* heavily doped Ge (Fd-3m) with V substituting for 1.56% of the host atoms (6.8×10²⁰ cm⁻³), periodic dopants in the neutral charge state, undoped r2SCAN lattice vectors, spin-orbit effects omitted, bottom of the conduction band taken at L: TASK on r²SCAN geometries (remark: the same calculation in HSE06 missed its lab check) rise of the absorption edge 0.651 eV, optical effective mass of the holes 0.345 m_e, unscreened plasma energy 1.65 eV
* acac(ads) → CH3C(O)CHC(CH2)O(ads) + H(ads) on RuAl(110) with mixed Al/Ru termination, acac: acetylacetonate: RPBE//rev-vdW-DF2 activation barrier from the adsorbed reactant 0.64 eV
* (Na, Nb) co-substituted perovskite SrTiO3 (1 Na on Sr sites and 1 Nb on Ti sites per 8 formula units), one special quasirandom structure, relaxed to σ = 0, space group Cm, pseudocubic a ≤ b ≤ c, single-domain, T = 0 K, constant strain: r²SCAN+rVV10 with PBEsol's Born charges and ε∞ (remark: this method missed its lab check; seems to include a switch that may be irreversible; the cell is polar, so this may be a frozen ferroelectric's response; its force constants are noisier than usual; omits the quantum motion that keeps real SrTiO3 non-polar) polarization induced by 1 MV/cm (along c, in the softer sense) 31.28 μC/cm², energy density stored at 1 MV/cm (along c, in the softer sense) 8.61 J/cm³
* cubic yttrium oxide in #206, Al substituting for Y complexed with Ca substituting for Y, charge state -1, at the Y site coordinated by 6 O at 2.25–2.33 Å: DFT (r2SCAN) (remark: such values missed their lab check, which had only other elements) initial-state Y 3d binding-energy shift from the perfect crystal (one atom 3.0 Å from the defect's centre) -0.34 eV, initial-state Y 3d binding-energy shift from the perfect crystal (one atom 4.0 Å from the defect's centre) -0.26 eV, initial-state Y 3d binding-energy shift from the perfect crystal (one atom 4.9 Å from the defect's centre) -0.36 eV
* rutile tin dioxide, Ca substituting for Sn, energetically preferred configuration in each charge state: HSEsol (remark: not checked against measurements) transition level above valence band (0/-1) 0.82 eV, pressure coefficient of the transition level's height above the valence band (0/-1) -1 meV/GPa, pressure coefficient of the transition level's depth below the conduction band (0/-1) 55 meV/GPa
* step HfI4* + SiCl3* → HfI3* + SiCl3I* on the Si-terminated (210) facet of HfSi (axes b < c < a): harmonic transition-state theory on rev-vdW-DF2 (remark: this method missed its lab check on barriers; close to its periodic image, so may depend on the cell's size; the barrier may be too low, as DFT didn't follow the whole path; a much lower path may exist) log10 of the forward rate constant in s⁻¹ (200 °C, per site at unit coverages) -5.5, log10 of the forward rate constant in s⁻¹ (300 °C, per site at unit coverages) -2.3, log10 of the forward rate constant in s⁻¹ (400 °C, per site at unit coverages) -0.1
* amorphous indium gallium zinc oxide with an atomic ratio of In:Ga:Zn = 3:1:2, hydroxyl's O at interstitial H (charge -1; with two electrons trapped on metals): HSE06 ΔSCF on r²SCAN geometries (remark: a learned potential made the glass; most sites may ionize in a larger cell; some sites aren't minima in HSE06; some sites include a lasting rearrangement of the glass; most sites are probably less stable than at charge +1) scatter (1σ) of the core-level O 1s binding-energy shift (over 28 sites) 0.48 eV
* amorphous In-Ga oxide (In:Ga = 2:1), O atom (bonded to 2 In and 1 Ga; 3.90 Å from the defect) at an O vacancy holding one H (charge +1; as H on metal; the missing O was bonded to 2 In and 1 Ga; nearest metals In at 1.9 Å, Ga at 2.0 Å, In at 2.5 Å, In at 3.4 Å and In at 3.4 Å): HSE06 on r²SCAN geometries (remark: such values missed their lab check; a learned potential made the glass) quadrupole coupling C_Q of ¹⁷O 4.98 MHz
* a single Mg adatom on Al(100): r²SCAN+rVV10 distance to the nearest Al atom (at the easiest hop's saddle) 2.78 Å, height above the clean surface's outermost atom (at the easiest hop's saddle) 2.24 Å, magnitude of its Hirshfeld spin moment (at the easiest hop's saddle) 0.49 μB
* diamond cubic silicon, B at a substitutional site complexed with Te at a substitutional site, charge 0, spin 1/2, about Cs symmetry, nucleus: Si with 3 Si at 2.33 to 2.34 Å and 1 Te at 2.66 Å, with the most spin, mean of 2 alike: DD-PBE0 on HSE06 geometries (remark: the cell is far too small for this state; sensitive to the k-mesh; the isotropic part lacks core polarization) isotropic ²⁹Si hyperfine coupling a -7.59 MHz, axial ²⁹Si hyperfine coupling b (A∥ = a + 2b) -8.32 MHz
* HfZrO4 (HZO) in #7, Sr substituting for Hf, polar orthorhombic phase, Hf and Zr in alternate (001) planes, charge -1, spin 1/2, about C1 symmetry, nucleus: Zr with 7 O at 2.03 to 2.29 Å, 4.01 Å from the atom with the most spin: hybrid DFT (HSE06) (remark: this charge is never the stable one; the isotropic part is numerically unsure by about 3 MHz; the isotropic part lacks core polarization) principal ⁹¹Zr hyperfine value (smallest in size) -10.9 MHz, principal ⁹¹Zr hyperfine value (middle in size) -11.1 MHz, principal ⁹¹Zr hyperfine value (largest in size) -26.7 MHz
* MoP (molybdenum phosphide) in #187, vacancy-assisted Ca migration, Mo-site substitutional–vacancy pair, vacancy also on the Mo site: DFT (r2SCAN) (remark: this method missed its lab check; a structure wasn't relaxed in its final electronic state) activation energy of diffusion at a fixed vacancy concentration 3.71 eV